First-principles data

* zinc-blende BeS [F-43m]: DFT-r2SCAN rms atomic displacement of beryllium per Cartesian direction at 0 K 0.065 angstrom, rms atomic displacement of sulfur per Cartesian direction at 0 K 0.046 angstrom
* MgV2O5 [Cmcm, orthorhombic]: r2SCAN+U rms atomic displacement of magnesium per Cartesian direction at 0 K 0.053 angstrom, rms atomic displacement of vanadium per Cartesian direction at 0 K 0.038 angstrom, rms atomic displacement of oxygen per Cartesian direction at 0 K 0.060 angstrom
* K2MgV2O7 [P42/mnm, tetragonal]: DFT-r2SCAN rms atomic displacement of potassium per Cartesian direction at 0 K 0.068 angstrom, rms atomic displacement of magnesium per Cartesian direction at 0 K 0.056 angstrom, rms atomic displacement of vanadium per Cartesian direction at 0 K 0.043 angstrom, rms atomic displacement of oxygen per Cartesian direction at 0 K 0.069 angstrom
* RbHoO2 [R-3m, rhombohedral]: DFT-r2SCAN rms atomic displacement of rubidium per Cartesian direction at 0 K 0.046 angstrom, rms atomic displacement of holmium per Cartesian direction at 0 K 0.030 angstrom, rms atomic displacement of oxygen per Cartesian direction at 0 K 0.057 angstrom
* Tm2MgSe4 spinel: r2SCAN+rVV10 rms atomic displacement of thulium per Cartesian direction at 0 K 0.036 angstrom, rms atomic displacement of magnesium per Cartesian direction at 0 K 0.059 angstrom, rms atomic displacement of selenium per Cartesian direction at 0 K 0.043 angstrom
* ScNbSi2O8 [I-4m2]: DFT-r2SCAN rms atomic displacement of scandium per Cartesian direction at 0 K 0.039 angstrom, rms atomic displacement of niobium per Cartesian direction at 0 K 0.029 angstrom, rms atomic displacement of silicon per Cartesian direction at 0 K 0.038 angstrom, rms atomic displacement of oxygen per Cartesian direction at 0 K 0.053 angstrom
* 2H-CuCrO2: r2SCAN+U rms atomic displacement of copper per Cartesian direction at 0 K 0.048 angstrom, rms atomic displacement of chromium per Cartesian direction at 0 K 0.036 angstrom, rms atomic displacement of oxygen per Cartesian direction at 0 K 0.049 angstrom
* YIn3S6 [P21/m, monoclinic]: DFT-r2SCAN rms atomic displacement of yttrium per Cartesian direction at 0 K 0.040 angstrom, rms atomic displacement of indium per Cartesian direction at 0 K 0.042 angstrom, rms atomic displacement of sulfur per Cartesian direction at 0 K 0.052 angstrom
* SmMnSbO [P4/nmm, tetragonal]: DFT-r2SCAN rms atomic displacement of samarium per Cartesian direction at 0 K 0.034 angstrom, rms atomic displacement of manganese per Cartesian direction at 0 K 0.047 angstrom, rms atomic displacement of antimony per Cartesian direction at 0 K 0.039 angstrom, rms atomic displacement of oxygen per Cartesian direction at 0 K 0.055 angstrom
* Ba7Pt(BO3)6 [R-3, rhombohedral]: DFT-r2SCAN rms atomic displacement of barium per Cartesian direction at 0 K 0.039 angstrom, rms atomic displacement of platinum per Cartesian direction at 0 K 0.027 angstrom, rms atomic displacement of boron per Cartesian direction at 0 K 0.054 angstrom, rms atomic displacement of oxygen per Cartesian direction at 0 K 0.061 angstrom
* Sr3Ca3As4P2 [P-62m, hexagonal]: r2SCAN+rVV10 rms atomic displacement of strontium per Cartesian direction at 0 K 0.042 angstrom, rms atomic displacement of calcium per Cartesian direction at 0 K 0.052 angstrom, rms atomic displacement of arsenic per Cartesian direction at 0 K 0.044 angstrom, rms atomic displacement of phosphorus per Cartesian direction at 0 K 0.053 angstrom
* NiCu3 [Pm-3m, cubic]: DFT-r2SCAN rms atomic displacement of nickel per Cartesian direction at 0 K 0.041 angstrom, rms atomic displacement of copper per Cartesian direction at 0 K 0.041 angstrom
* Ti3C2N [Immm]: DFT-r2SCAN rms atomic displacement of titanium per Cartesian direction at 0 K 0.036 angstrom, rms atomic displacement of carbon per Cartesian direction at 0 K 0.049 angstrom, rms atomic displacement of nitrogen per Cartesian direction at 0 K 0.049 angstrom
* Cs3CoBr5 [I4/mcm, tetragonal]: r2SCAN+U+rVV10 rms atomic displacement of cesium per Cartesian direction at 0 K 0.052 angstrom, rms atomic displacement of cobalt per Cartesian direction at 0 K 0.052 angstrom, rms atomic displacement of bromine per Cartesian direction at 0 K 0.059 angstrom
* Gd4B4O11F2 [C2/c, monoclinic]: DFT-r2SCAN rms atomic displacement of gadolinium per Cartesian direction at 0 K 0.031 angstrom, rms atomic displacement of boron per Cartesian direction at 0 K 0.050 angstrom, rms atomic displacement of oxygen per Cartesian direction at 0 K 0.053 angstrom, rms atomic displacement of fluorine per Cartesian direction at 0 K 0.065 angstrom
* CsRb2Bi [Fm-3m, cubic]: r2SCAN+rVV10 rms atomic displacement of cesium per Cartesian direction at 0 K 0.065 angstrom, rms atomic displacement of rubidium per Cartesian direction at 0 K 0.060 angstrom, rms atomic displacement of bismuth per Cartesian direction at 0 K 0.045 angstrom